crystal	symmetry	system	functional	remark	result
amorphous SiO<sub>2</sub> with 4.1 OH/nm²	-	reaction O-[C3H9Si]* + SiH2(NEt2)2 → O-SiH2(NEt2)* + [C3H9Si]NEt2 (SiH2(NEt2)2 = bis(diethylamino)silane) at a full inhibitor layer of (dimethylamino)trimethylsilane (bound by SiMe3(NMe2) + H* → SiC3H9* + C2H7N; 2.8 per nm²), less one molecule per cell,, 1.45 nm² supercell	ωB97M-V//r²SCAN+rVV10	not checked against measurements; from a constrained structure, not a true saddle; one patch of a glass that a learned potential made; the slab has a lower form	apparent activation energy relative to the separated reactants 1.22 eV; activation barrier relative to the adsorbed state 2.03 eV
protonolysis reaction SiHCl3(g) + (CH3)2NNH2(g) → SiCl3NHN(CH3)2(g) + H2(g)	-	-	ωB97M-V//ωB97X-D3(BJ)	-	Eckart-barrier tunneling enhancement factor at the highest saddle point at 100 °C 7.7; Eckart-barrier tunneling enhancement factor at the highest saddle point at 200 °C 2.9; Eckart-barrier tunneling enhancement factor at the highest saddle point at 300 °C 2; Eckart-barrier tunneling enhancement factor at the highest saddle point at 400 °C 1.6
acid dissociation [Pb(OH)<sub>2</sub>(H<sub>2</sub>O)<sub>2</sub>] ⇌ [Pb(OH)<sub>3</sub>]⁻ + H<sub>2</sub>O + H⁺ in aqueous solution	-	-	DLPNO-CCSD(T)/CBS//B3LYP-D4 plus ωB97M-V/SMD solvation with no outer waters and a literature proton hydration energy	the same calculation in ωB97M-V/SMD missed its lab check; the method's mean absolute error on like measurements is 4.4 log units	pK_a at 25 °C 12.8
an O vacancy near the interface of SiO2 on 4H-SiC(1-100)	-	0.3 Å into the amorphous SiO2 from interface 2, at a site bonded to 2 Si	HISS	one site in one model; shallow levels aren't counted	stable charge state in the p-type limit (E<sub>F</sub> at the top of the 4H-SiC valence band) 2 e; equilibrium defect charge with E<sub>F</sub> aligned to the bottom of the conduction band of 4H-SiC 0.00 e
gas-phase reaction SiH3Me + HF → SiH3F + CH4	-	-	r²SCAN-D4//PBE0-D3(BJ)	not checked against measurements; the barrier from the reactants' complex may be much higher	ΔH‡ (298 K), one step, relative to separated reactants 129.4 kJ mol⁻¹
gas-phase reaction GaMe2Cl + HF → GaMe2F + HCl	-	-	transition-state theory on ωB97M-V//PBE0-D3(BJ)	not checked against measurements; the saddle lies below the separated products; the reactants first form a complex; the barrier from the reactants' complex may be much higher	log10(k<sub>obs</sub>/s⁻¹) under pseudo-first-order conditions, 100 Pa co-reactant, 200 °C 3.2; log10(k<sub>obs</sub>/s⁻¹) under pseudo-first-order conditions, 100 Pa co-reactant, 300 °C 3.1; log10(k<sub>obs</sub>/s⁻¹) under pseudo-first-order conditions, 100 Pa co-reactant, 400 °C 3.1
wurtzite aluminium nitride	P6<sub>3</sub>mc	O–Si complex (O<sub>N</sub>–Si<sub>Al</sub>), charge-state-specific ground-state geometry	DFT-HSE06	the pair may not be bound; not checked against measurements	minimum principal component of the elastic dipole tensor, charge state +2, Fermi level at the valence band maximum (positive for expansion) -10.6 eV; elastic dipole tensor, middle principal component, q = +2, E<sub>F</sub> at VBM, positive if the defect expands the lattice -10.6 eV; P<sub>1</sub> in the +2 charge state for E<sub>F</sub> = E<sub>v</sub> (elastic dipole principal values ordered P<sub>1</sub> ≥ P<sub>2</sub> ≥ P<sub>3</sub>, positive for dilatation of the crystal) 7.5 eV
polar orthorhombic Pca2₁ ZrO<sub>2</sub> with Al on an Zr site paired with a vacant O site at the 180° domain wall on (010)	-	Pbca-type wall reversing the tetragonal pattern but keeping polar-layer registry, q = +1 complex involving a 3-coordinate O site, at (0, 0, 0) and (0.25, -0.25, -0.25) in the paraelectric parent cell, one per 54 Å² of wall	r²SCAN+rVV10	not checked against measurements; the defect partly reverses its neighbours; uncorrected for its images' field, which can attract the wall	E<sub>b</sub> to the domain wall (positive if attractive) -0.006 eV; absolute value of the defect energy difference between the two domains 0.446 eV